First-principles data

gas-phase reaction SiH(CH3)3 + HCOOH → Si(CH3)3(OCHO) + H2; transition-state theory with Eckart tunneling on ωB97M-V//ωB97X-D3(BJ) (remark: this method missed its lab check on rates); log10 of the reaction probability per collision (100 °C, high-pressure limit): -21.3; log10 of the reaction probability per collision (200 °C, high-pressure limit): -17.9; log10 of the reaction probability per collision (300 °C, high-pressure limit): -15.7; log10 of the reaction probability per collision (400 °C, high-pressure limit): -14.1
bare Ru(0001), reaction [C4H11O3P]* + Ru(PhEt)(Et-chd) → [C4H11O3P]Ru(PhEt)* + Et-chd (Ru(PhEt)(Et-chd) = (1-ethyl-1,4-cyclohexadiene)(ethylbenzene)ruthenium) at a full inhibitor layer of butylphosphonic acid (bound by BuPO3H2 → PC4H10O3* + ½ H2; 5.7 per nm²), 1.57 nm² cell, gas at 10 Pa; transition-state theory on optB88-vdW//r2SCAN+rVV10 (remark: not checked against measurements; from a constrained structure, not a true saddle; its electronic state is in doubt; the reference layer relaxed to a lower form; with estimated vibrations); log10 of the reaction probability per collision (250 °C): -61.6
gas-phase abstraction Ir(MeCp)(chd) + CH3 → Ir(cyclo[CH2CHCHCHCHCH])(MeCp) + CH4, chd: 1,3-cyclohexadiene; transition-state theory with Eckart tunneling on ωB97M-V//ωB97X-D3(BJ) (remark: not checked against measurements); log10 of the reaction probability per collision (100 °C, high-pressure limit): -8.7; log10 of the reaction probability per collision (200 °C, high-pressure limit): -7.9; log10 of the reaction probability per collision (300 °C, high-pressure limit): -7.3; log10 of the reaction probability per collision (400 °C, high-pressure limit): -6.9
gas-phase reaction MoCl5 + Si(OH)(OSiH3)3 → Mo(OH)Cl4 + SiCl(OSiH3)3, second reactant: a molecular model of a lone silanol; surface modeled: silica; transition-state theory with Eckart tunneling on ωB97M-V//ωB97X-D3(BJ) (remark: not checked against measurements); log10 of the reaction probability per collision (100 °C, high-pressure limit): -13.8; log10 of the reaction probability per collision (200 °C, high-pressure limit): -12.7; log10 of the reaction probability per collision (300 °C, high-pressure limit): -11.9; log10 of the reaction probability per collision (400 °C, high-pressure limit): -11.4
gas-phase reaction Si(CH3)3(NHSi(CH3)3) + Si(OH)(OSiH3)3 → Si(OH)(CH3)3 + Si(CH3)3(NHSi(OSiH3)3), second reactant: a molecular model of a lone silanol; surface modeled: silica; transition-state theory with Eckart tunneling on ωB97M-V//ωB97X-D3(BJ) (remark: not checked against measurements); log10 of the reaction probability per collision (100 °C, high-pressure limit): -23.1; log10 of the reaction probability per collision (200 °C, high-pressure limit): -20.4; log10 of the reaction probability per collision (300 °C, high-pressure limit): -18.6; log10 of the reaction probability per collision (400 °C, high-pressure limit): -17.3
abstraction reaction GeCl2 + SiH3 → GeCl + SiH3Cl in the gas phase; transition-state theory with Eckart tunneling on ωB97M-V//ωB97X-D3(BJ) (remark: overstated, as the saddle lies below the reactants); log10 of the reaction probability per collision (100 °C, high-pressure limit): -0.1; log10 of the reaction probability per collision (200 °C, high-pressure limit): -0.5; log10 of the reaction probability per collision (300 °C, high-pressure limit): -1.1; log10 of the reaction probability per collision (400 °C, high-pressure limit): -1.5
pristine TiN(100), reaction RuO4 → RuO3* + O* at a full inhibitor layer of pyrrole (bound by pyrrole → C4H4N* + ½ H2; 3.9 per nm²), less one molecule per cell,, A = 1.78 nm², P = 10 Pa; transition-state theory on rev-vdW-DF2//r2SCAN+rVV10 (remark: not checked against measurements; an unconfirmed saddle; the inhibitors move aside, over an unknown barrier; with estimated vibrations); log10 of the reaction probability per collision (250 °C): 0.0
abstraction reaction MoBr4 + CH3 → MoBr3 + CH3Br in the gas phase; transition-state theory with Eckart tunneling on ωB97M-V//ωB97X-D3(BJ) (remark: not checked against measurements); log10 of the reaction probability per collision (100 °C, high-pressure limit): -6.4; log10 of the reaction probability per collision (200 °C, high-pressure limit): -5.7; log10 of the reaction probability per collision (300 °C, high-pressure limit): -5.2; log10 of the reaction probability per collision (400 °C, high-pressure limit): -4.8
bare (110) face of tungsten, reaction SiH(NMe2)3 → Si(NMe2)3* + H* (SiH(NMe2)3 = tris(dimethylamino)silane) at a full inhibitor layer of butanethiol (bound by BuSH → C4H9* + S* + ½ H2; 2.7 per nm²), less one molecule per cell,, A = 1.48 nm², P = 10 Pa; transition-state theory on r2SCAN+rVV10 (remark: not checked against measurements; the inhibitors move aside, over an unknown barrier; with estimated vibrations); log10 of the reaction probability per collision (250 °C): 0.0
gas-phase reaction TiBr4 + HCl → TiBr3Cl + HBr; transition-state theory with Eckart tunneling on ωB97M-V//ωB97X-D3(BJ) (remark: this method missed its lab check on rates); log10 of the reaction probability per collision (100 °C, high-pressure limit): -11.7; log10 of the reaction probability per collision (200 °C, high-pressure limit): -9.8; log10 of the reaction probability per collision (300 °C, high-pressure limit): -8.5; log10 of the reaction probability per collision (400 °C, high-pressure limit): -7.6
gas-phase ligand exchange Cu(iPr-amd) + SiH2Cl2 → CuCl + SiH2ClN(C(CH3)(NCH(CH3)2))(CH(CH3)2), iPr-amd: N,N'-diisopropylacetamidinate; transition-state theory with Eckart tunneling on ωB97M-V//ωB97X-D3(BJ) (remark: not checked against measurements; a lower saddle may exist; overstated, as the saddle lies below the reactants; the pair may be trapped as a complex); log10 of the reaction probability per collision (100 °C, high-pressure limit): -1.4; log10 of the reaction probability per collision (200 °C, high-pressure limit): -2.5; log10 of the reaction probability per collision (300 °C, high-pressure limit): -3.3; log10 of the reaction probability per collision (400 °C, high-pressure limit): -3.8
gas-phase reaction SiCl4 + CH3CH(CH3)OH → SiCl3OCH(CH3)2 + HCl; transition-state theory with Eckart tunneling on ωB97M-V//ωB97X-D3(BJ) (remark: this method missed its lab check on rates; part of the path wasn't followed, so the barrier may be higher); log10 of the reaction probability per collision (100 °C, high-pressure limit): -13.5; log10 of the reaction probability per collision (200 °C, high-pressure limit): -11.9; log10 of the reaction probability per collision (300 °C, high-pressure limit): -10.9; log10 of the reaction probability per collision (400 °C, high-pressure limit): -10.1
amorphous Al2O3 with 7.2 OH/nm², reaction [C4H10O3P]* + Mo(CO)6 → [C4H10O3P]Mo(CO)5* + CO at a full inhibitor layer of butylphosphonic acid (bound by BuPO3H2 + OH* → PC4H10O3* + H2O; 5.4 per nm²), less one molecule per cell,, A = 1.11 nm², P = 10 Pa; transition-state theory on optB88-vdW//r2SCAN+rVV10 (remark: not checked against measurements; no saddle was found; one patch of a glass that a learned potential made; the products lie above the transition state; the reference layer relaxed to a lower form; the slab has a lower form; with estimated vibrations); log10 of the reaction probability per collision (250 °C): -15.4
amorphous SiO2 dried to 1.4 free OH per nm², with strained Si atoms exposed, reaction Hf(NEtMe)4 → Hf(NEtMe)3* + NEtMe* (with further changes of bonds, opening one of the surface's Si-O bonds; Hf(NEtMe)4 = tetrakis(ethylmethylamido)hafnium), A = 1.45 nm², P = 10 Pa; transition-state theory on rev-vdW-DF2//r2SCAN+rVV10 (remark: this method missed its lab check on sticking probabilities; a higher saddle may lie on the way; an upper limit; no saddle was found; one patch of a glass that a learned potential made; the slab has a lower form); log10 of the reaction probability per collision (250 °C): 0.0
protolytic cleavage of a ligand from TiBr4 by (CH3)2NNH2 yielding Ti(CH3N(CH3)NH)Br3 and HBr in the gas phase; transition-state theory with Eckart tunneling on ωB97M-V//ωB97X-D3(BJ) (remark: this method missed its lab check on rates); log10 of the reaction probability per collision (100 °C, high-pressure limit): -6.8; log10 of the reaction probability per collision (200 °C, high-pressure limit): -6.6; log10 of the reaction probability per collision (300 °C, high-pressure limit): -6.5; log10 of the reaction probability per collision (400 °C, high-pressure limit): -6.4
gas-phase silylation reaction GeCl4 + SiHCl3 → GeCl3SiCl3 + HCl; transition-state theory with Eckart tunneling on ωB97M-V//ωB97X-D3(BJ) (remark: not checked against measurements); log10 of the reaction probability per collision (100 °C, high-pressure limit): -42.4; log10 of the reaction probability per collision (200 °C, high-pressure limit): -34.6; log10 of the reaction probability per collision (300 °C, high-pressure limit): -29.4; log10 of the reaction probability per collision (400 °C, high-pressure limit): -25.7
vapor-phase conversion of MoO2Cl2 and SiH(CH3)3 into MoH(O)2Cl and SiCl(CH3)3 by exchange of ligands; transition-state theory with Eckart tunneling on ωB97M-V//ωB97X-D3(BJ) (remark: not checked against measurements); log10 of the reaction probability per collision (100 °C, high-pressure limit): -16.3; log10 of the reaction probability per collision (200 °C, high-pressure limit): -14.1; log10 of the reaction probability per collision (300 °C, high-pressure limit): -12.6; log10 of the reaction probability per collision (400 °C, high-pressure limit): -11.6
gas-phase protolysis ScCp3 + HCOOH → Sc(HCOO)Cp2 + CpH; transition-state theory with Eckart tunneling on ωB97M-V//ωB97X-D3(BJ) (remark: this method missed its lab check on rates; overstated, as the saddle lies below the reactants); log10 of the reaction probability per collision (100 °C, high-pressure limit): 0.0; log10 of the reaction probability per collision (200 °C, high-pressure limit): -0.2; log10 of the reaction probability per collision (300 °C, high-pressure limit): -0.8; log10 of the reaction probability per collision (400 °C, high-pressure limit): -1.3
gas-phase reaction Hf(CH3)2Cp2 + Si(OH)(NH2)3 → Hf(OSi(NH2)3)(CH3)Cp2 + CH4, second reactant: a molecular model of a silanol on nitride; surface modeled: silicon nitride; transition-state theory with Eckart tunneling on ωB97M-V//ωB97X-D3(BJ) (remark: not checked against measurements); log10 of the reaction probability per collision (100 °C, high-pressure limit): -9.6; log10 of the reaction probability per collision (200 °C, high-pressure limit): -9.3; log10 of the reaction probability per collision (300 °C, high-pressure limit): -9.2; log10 of the reaction probability per collision (400 °C, high-pressure limit): -9.0
the gas-phase abstraction Rh(MeCp)(chd) + H → Rh(cyclo[C(CH2)CHCHCHCH])(chd) + H2, chd: 1,3-cyclohexadiene; transition-state theory with Eckart tunneling on ωB97M-V//ωB97X-D3(BJ) (remark: not checked against measurements); log10 of the reaction probability per collision (100 °C, high-pressure limit): -6.4; log10 of the reaction probability per collision (200 °C, high-pressure limit): -5.7; log10 of the reaction probability per collision (300 °C, high-pressure limit): -5.2; log10 of the reaction probability per collision (400 °C, high-pressure limit): -4.9
gas-phase silylation reaction SiF4 + SiH4 → SiH3SiF3 + HF; transition-state theory with Eckart tunneling on ωB97M-V//ωB97X-D3(BJ) (remark: not checked against measurements); log10 of the reaction probability per collision (100 °C, high-pressure limit): -43.7; log10 of the reaction probability per collision (200 °C, high-pressure limit): -35.2; log10 of the reaction probability per collision (300 °C, high-pressure limit): -29.5; log10 of the reaction probability per collision (400 °C, high-pressure limit): -25.5
bare (110) face of molybdenum, reaction Mo(NMe2)4 → C8H23MoN4* + H* (by C-H scission; Mo(NMe2)4 = tetrakis(dimethylamido)molybdenum) at a full inhibitor layer of butanethiol (bound by BuSH → C4H9S* + ½ H2; 5.9 per nm²), less one molecule per cell,, A = 1.54 nm², P = 10 Pa; transition-state theory on r2SCAN+rVV10 (remark: not checked against measurements; a higher saddle may lie on the way; an unconfirmed saddle; with estimated vibrations); log10 of the reaction probability per collision (250 °C): -35.4
the gas-phase ligand exchange RhCl(CO)2 + Si2H6 → RhH(CO)2 + SiH3SiH2Cl; transition-state theory with Eckart tunneling on ωB97M-V//ωB97X-D3(BJ) (remark: not checked against measurements; one step's saddle wasn't found in DFT; overstated, as the saddle lies below the reactants; the pair may be trapped as a complex); log10 of the reaction probability per collision (100 °C, high-pressure limit): 0.0; log10 of the reaction probability per collision (200 °C, high-pressure limit): -0.2; log10 of the reaction probability per collision (300 °C, high-pressure limit): -0.8; log10 of the reaction probability per collision (400 °C, high-pressure limit): -1.4
gas-phase ligand exchange Cu(dmap)2 + SiH2Cl2 → Cu(dmap)Cl + SiH2ClOCH(CH2N(CH3)2)(CH3), dmap: 1-dimethylamino-2-propoxide; transition-state theory with Eckart tunneling on ωB97M-V//ωB97X-D3(BJ) (remark: not checked against measurements; overstated, as the saddle lies below the reactants); log10 of the reaction probability per collision (100 °C, high-pressure limit): -0.4; log10 of the reaction probability per collision (200 °C, high-pressure limit): -1.6; log10 of the reaction probability per collision (300 °C, high-pressure limit): -2.5; log10 of the reaction probability per collision (400 °C, high-pressure limit): -3.1